Simulation summary

Compound	System	Method	Remark	Longitudinal wave velocity along the c axis at constant electric displacement [km s⁻¹]
Ca-substituted wurtzite ZnO (16.7% cation-site substitution)	fully relaxed, single Zn₄₀Ca₈O₄₈ SQS	HSE06 hybrid DFT	not checked against measurements	6.08
In-substituted wurtzite GaN (16.7% cation-site substitution)	(0001) film, in-plane biaxial strain +1%, a single quasi-random Ga₄₀In₈N₄₈ configuration	r²SCAN+rVV10	not checked against measurements	7.50
wurtzite Al0.75Sc0.25N with C on 2.08% of the anion sites and O on 2.08% of the anion sites	stress-free, one quasi-random Al36Sc12CN46O cell	r²SCAN+rVV10	-	9.30
wurtzite GaN co-doped with Be on 4.17% of cation sites and O on 4.17% of anion sites	fully relaxed, single Ga₄₆Be₂N₄₆O₂ SQS	r2SCAN meta-GGA	not checked against measurements	8.17
B-substituted wurtzite GaN (4.17% cation-site substitution)	(0001) film, in-plane biaxial strain +1%, a single quasi-random Ga₄₆B₂N₄₈ configuration	r2SCAN meta-GGA	not checked against measurements	8.13
wurtzite ZnO with 8.33% Li and 8.33% B on the cation sublattice	fully relaxed, single Zn₄₀Li₄B₄O₄₈ SQS	DFT (PBEsol)	not checked against measurements	6.24
Lu-substituted wurtzite GaN (16.7% cation-site substitution)	(0001) film, in-plane biaxial strain +3%, a single quasi-random Ga₄₀Lu₈N₄₈ configuration	DFT-LDA	not checked against measurements	6.37
wurtzite AlN with Zr on 6.25% of the cation sites and compensating vacancies on 2.08% of the cation sites	(0001) film at +3% biaxial strain, one quasi-random Al44Zr3N48 cell	r2SCAN meta-GGA	not checked against measurements	9.52
wurtzite GaN with La on 16.7% of the cation sites	(0001) film at -1% biaxial strain, one quasi-random Ga40La8N48 cell	r²SCAN+rVV10	not checked against measurements	6.93
wurtzite-structure Ga₀.₇₅Sc₀.₂₅N with 6.25% anion-site occupancy by oxygen and 2.08% charge-compensating metal-site vacancies	fully relaxed, single Ga₃₅Sc₁₂N₄₅O₃ SQS	DFT (PBEsol)	not checked against measurements	6.98
wz-Al₀.₇₅Sc₀.₂₅N with Si and compensating vacancies on 6.25% and 2.08% of the cation lattice sites, respectively	(0001) film, in-plane biaxial strain +2%, a single quasi-random Al₃₂Sc₁₂Si₃N₄₈ configuration	DFT (PBEsol)	not checked against measurements	8.50
wurtzite Al₀.₇₅Sc₀.₂₅N with 4.17% Zn and 4.17% Zr on the cation sublattice	fully relaxed, single Al₃₂Sc₁₂Zr₂Zn₂N₄₈ SQS	r²SCAN+rVV10	-	8.80
wurtzite GaN with 16.7% Zn and 8.33% Nb on the cation sublattice	fully relaxed, single Ga₃₆Zn₈Nb₄N₄₈ SQS	DFT-LDA	not checked against measurements	7.54
Be-doped wurtzite AlN with 12.5% cation substitution and compensating N vacancies on 4.17% of N sites	fully relaxed, single Al₄₂Be₆N₄₆ SQS	HSE06 hybrid DFT	-	10.89
Sc-substituted wurtzite AlN (16.7% cation-site substitution)	(0001) film, in-plane biaxial strain -1%, a single quasi-random Al₄₀Sc₈N₄₈ configuration	DFT-LDA	not checked against measurements	9.86
wurtzite AlN with 4.17% Mg and 4.17% Zr on the cation sublattice	fully relaxed, single Al₄₄Mg₂Zr₂N₄₈ SQS	DFT-LDA	-	10.27
wurtzite Al₀.₆₇Sc₀.₃₃N with 8.33% Mg and 8.33% Hf on the cation sublattice	fully relaxed, single Al₂₄Sc₁₆Hf₄Mg₄N₄₈ SQS	HSE06 hybrid DFT	-	7.40
In-substituted wurtzite AlN (8.33% cation-site substitution)	(0001) film, in-plane biaxial strain +1%, a single quasi-random Al₄₄In₄N₄₈ configuration	DFT-LDA	not checked against measurements	9.92
wurtzite AlN with 8.33% Mg and 8.33% Zr on the cation sublattice	(0001) film, in-plane biaxial strain +3%, a single quasi-random Al₄₀Mg₄Zr₄N₄₈ configuration	r²SCAN+rVV10	not checked against measurements	9.16
wurtzite GaN with 25% Ca and 25% Hf on the cation sublattice	fully relaxed, single Ga₂₄Ca₁₂Hf₁₂N₄₈ SQS	HSE06 hybrid DFT	not checked against measurements	5.54
wurtzite AlN with Sc on 25% of the cation sites	(0001) film at +3% biaxial strain, one quasi-random Al36Sc12N48 cell	r²SCAN+rVV10	not checked against measurements	8.84
wurtzite GaN with 8.33% Li and 8.33% P on the cation sublattice	fully relaxed, single Ga₄₀Li₄P₄N₄₈ SQS	r2SCAN meta-GGA	not checked against measurements	7.52
B-substituted wurtzite AlN (16.7% cation-site substitution)	(0001) film, in-plane biaxial strain -2%, a single quasi-random Al₄₀B₈N₄₈ configuration	r²SCAN+rVV10	not checked against measurements; linear only in small strains	9.97
wurtzite AlN with 8.33% Zn and 8.33% Hf on the cation sublattice	(0001) film, in-plane biaxial strain -3%, a single quasi-random Al₄₀Zn₄Hf₄N₄₈ configuration	r²SCAN+rVV10	not checked against measurements	9.61
Y-substituted wurtzite GaN (25% cation-site substitution)	fully relaxed, single Ga₃₆Y₁₂N₄₈ SQS	DFT (PBEsol)	not checked against measurements	6.64
wurtzite AlN with Zn on 16.7% of the cation sites and Hf on 16.7% of the cation sites	stress-free, one quasi-random Al32Zn8Hf8N48 cell	DFT (PBEsol)	-	7.30
wurtzite-phase Zn₀.₆₇Mg₀.₃₃O in which sulfur occupies 4.17% of the anion positions	fully relaxed, single Zn₃₂Mg₁₆O₄₆S₂ SQS	DFT (PBEsol)	not checked against measurements	6.63
wurtzite AlN with 16.7% Mg and 16.7% Ti on the cation sublattice	(0001) film, in-plane biaxial strain +1%, a single quasi-random Al₃₂Mg₈Ti₈N₄₈ configuration	DFT-LDA	not checked against measurements	8.80
Gd-substituted wurtzite AlN (8.33% cation-site substitution)	(0001) film, in-plane biaxial strain -1%, a single quasi-random Al₄₄Gd₄N₄₈ configuration	DFT-LDA	not checked against measurements	9.57
wurtzite Al0.75Sc0.25N with Y on 16.7% of the cation sites	(0001) film at 0% biaxial strain, one quasi-random Al28Sc12Y8N48 cell	DFT-LDA	not checked against measurements	7.86
wurtzite GaN with 4.17% Mg and 4.17% Si on the cation sublattice	fully relaxed, single Ga₄₄Mg₂Si₂N₄₈ SQS	DFT-LDA	not checked against measurements	8.22
wz-Zn₀.₆₇Mg₀.₃₃O with Y and compensating vacancies on 8.33% and 4.17% of the cation lattice sites, respectively	fully relaxed, single Zn₂₆Mg₁₆Y₄O₄₈ SQS	r²SCAN+rVV10	not checked against measurements	6.42